compound & symmetry & system & method & remark & result \\
\hline
wet-chemical Ge-Si bond oxidation in SiGe (GeH(OH)$_2$-SiH$_3$ cluster) by aqueous H$_2$O$_2$ containing NH$_3$ & - & 1 mol dm⁻³ preassociated etchant, 3 further water molecules treated explicitly, oxidation in more than one elementary step & ωB97M-V/C-PCM//B3LYP-D4 & this method missed its lab check & free energy of the pre-reaction complex with respect to the isolated reactants at 25 °C 21.2 kJ/mol; activation free energy ΔG‡ from the isolated reactants to TS1 at 25 °C (H transfer with formation of the Si-O bond) 50.3 kJ/mol; ΔG (separated reactants → intermediate, bond uncleaved, T = 25 °C) 37.2 kJ/mol; Gibbs energy of the second transition state relative to the separated reactants (Ge-O forms, Ge-Si breaks, O-O breaks and 2 H transfers, 25 °C) 49.5 kJ/mol; Gibbs free energy of the product complex relative to the separated reactants at 25 °C -430.6 kJ/mol \\
amorphous Ga-Zn oxide (Ga:Zn = 1:1) & - & O atom (bonded to 2 Ga and 2 Zn at 1.89 to 2.09 Å), defect-free, quenched sample 4 & r²SCAN & such values missed their lab check; a learned potential made the glass & ¹⁷O quadrupole coupling constant (C_Q) -2.57 MHz; quadrupole asymmetry parameter η 0.29 \\
the aqueous oxidation of the Si-Si bond of SiF-Si at a corner of a ten-atom cage cut from silicon and capped with H, as on a (111) face (a cluster model of silicon) by ClO⁻ & - & 3 further explicit waters, etchant at 1 mol/L, multistep oxidation & LC-ωPBE-D3(BJ)/SMD//B3LYP-D4 & this method missed its lab check; the change with temperature is unreliable; the vibrations don't confirm a saddle; only the oxidant's O transfer was searched, and its Cl transfer may be much faster & common logarithm of the transition-state theory (TST) rate per bond per second in 1 molar etchant at 80 °C 3.5 \\
stibnite Sb$_2$S$_3$ & Pnma, orthorhombic & chlorine incorporated on the sulfur sublattice, substitutional on Wyckoff letter c (multiplicity 4), antimony coordination number 3, mean neighbour distance 2.75 Å & HSE & - & nearest-neighbour distance d$_{NN}$ of Cl (neighbour: Sb), charge +1 2.75 Å; Cl off-site displacement, q = +1 0.05 Å; nearest-neighbour distance d$_{NN}$ of Cl (neighbour: Sb), charge -1 2.50 Å; Cl off-site displacement, q = -1 0.15 Å \\
CF2 adsorbed on α-cristobalite SiO2(101) with 4.9 Si-H per nm² & - & coverage 0.61 per nm², intact & HSE06-D3//r²SCAN+rVV10 & not checked against measurements; at best metastable, as a reacted form is lower in r2SCAN+rVV10 & E$_{ad}$ (negative values indicate attraction to the surface) -0.16 eV \\
a single Hf adatom on Al(100) & - & - & transition-state theory on PBEsol with r²SCAN+rVV10's prefactor & the same calculation in r2SCAN+rVV10 missed its lab check on barriers; the prefactor is assumed, and may be tenfold off & Γ$_{ex}$ per path for adatom exchange with a surface atom at 25 °C 4.4e+09 s⁻¹; Γ$_{ex}$ per path for adatom exchange with a surface atom at 100 °C 1.6e+10 s⁻¹; Γ$_{ex}$ per path for adatom exchange with a surface atom at 250 °C 6.8e+10 s⁻¹ \\
Al8SbAs7 & F-43m & Bi on Al's site, an ordered alloy, on the 16e site with 4 As neighbours at a mean 2.48 Å & G0W0 from r²SCAN + r²SCAN relaxation energies & spin-orbit coupling matters here, and is left out; a charge may not be stable; not converged with the cell's size; not checked against measurements & trap level E$_t$ − E$_v$ (+2/+1) 0.27 eV \\
singly coordinated O bonded to one Si near the a-SiO$_2$/monolayer MoS$_2$ interface & - & distance from interface 1 into the amorphous SiO$_2$: 0.5 Å & HSE06+D3(BJ) & one site in one model; a metastable level; includes a wider rearrangement of the stack; this method missed its lab check & energy separation from the monolayer MoS$_2$ VBM up to the (+1/0) transition level 1.25 eV; energy separation from the monolayer MoS$_2$ VBM up to the (0/-1) transition level 0.89 eV \\